DFT results

Formula & Symmetry & Case & Functional & Remark & Result & measured \\
\hline
monoclinic Ag₂Sb₂MnSe₆ & C2/m, no. 12 & - & DFT-LDA & - & N(E) within ~0.4 eV of E_F 0.394 states/eV per atom; spin polarization near E_F 41.48 %; highest spin magnetic moment among all atomic sites 3.644 μ_B & - \\
monoclinic Ba₂Ir₂Al₇Tl & P2/m, no. 10 & - & DFT-LDA & doubtful & N(E) within ~0.4 eV of E_F 0.349 states/eV per atom & - \\
rhombohedral SnPbAs₂ & R3m, no. 160 & +1.2% shear deformation between [112̄0] and [11̄00] & TPSS & - & N(E) within ~0.2 eV of E_F 0.461 states/eV per atom; average band velocity magnitude at E_F 7.611 10⁵ m/s & - \\
TiSnS2Se2 & P-3m1 & on the lattice of TiPtS2Se2 & v2-sregTM & - & N(E) within ~0.4 eV of E_F 0.237 states/eV per atom & - \\
Mn2Co3Au3 & Pmmm & - & r2SCAN meta-GGA & - & polycrystalline longitudinal sound velocity 4.188 km/s; transverse sound velocity v_t of the polycrystalline aggregate 2.173 km/s; Debye temperature Θ_D from the average sound velocity 298.0 K & - \\
orthorhombic BaCu₃O₄ & Cmmm, no. 65 & - & PBEsol+SOC & doubtful & highest spin magnetic moment among all atomic sites 0.221 μ_B & - \\
MgCdZn2O4 & R3m & -1% uniaxial strain along [0001] & LDA+U & - & computed smallest direct gap 0.690 eV & - \\
MgHg4S2Se3 & R3m & -0.75% biaxial strain in the (0001) plane & BEEF-vdW & - & volume per atom 29 Å^3/atom & - \\
cubic ZrRuCoGa & F4̄3m, no. 216 & - & DFT (PBEsol) & - & C44 91.44 GPa; ν_VRH 0.306; polycrystalline longitudinal sound velocity 5.847 km/s; transverse sound velocity v_t of the polycrystalline aggregate 3.091 km/s; Debye temperature Θ_D from the average sound velocity 424.4 K & - \\
monoclinic Sr₂HfZrP₄ & P2/m, no. 10 & P2/m ordering, 46% unlike pairs & MACE-MPA-0 (machine-learned potential) & - & volume per atom 23 Å^3/atom & - \\
monoclinic MgHg₂STe₂ & Cm, no. 8 & - & HSE06 hybrid DFT & - & min. Mg–1NN distance 2.430 Å; longest Mg bond length in the first coordination shell 2.430 Å & - \\
FeSbO4 & I41md & +2.4% biaxial strain in the (001) plane & DFT (PBEsol) & - & net magnetization 0.0 μB/atom & - \\
HfSn3TeS7 & Pm & - & r2SCAN+D3(BJ) & - & D_calc 5.036 g/cm^3; mean nearest-neighbor separation 2.574 Å; cell parameter a 8.935 Å; unit cell dimension b 3.655 Å; unit cell dimension c 8.963 Å; β angle of the conventional unit cell 92.78 deg & - \\
Sc3PtGa5 & P-62m & - & MACE-MPA-0 (machine-learned potential) & - & E_f -0.8 eV/atom & - \\
triclinic C₁₁H₁₅AgCl₂N₂O₂ & P1, no. 1 & - & rVV10 & doubtful: the cell isn't fully relaxed & computed electronic band gap 0.7 eV & - \\
hcp Y & P63/mmc & - & BEEF-vdW & - & transverse sound velocity v_t of the polycrystalline aggregate 2.421 km/s; Debye temperature Θ_D from the average sound velocity 250.3 K & transverse speed of sound = 2420 m/s, or 2.42 km/s (α), Debye temperature = 256 K (low temperature) \\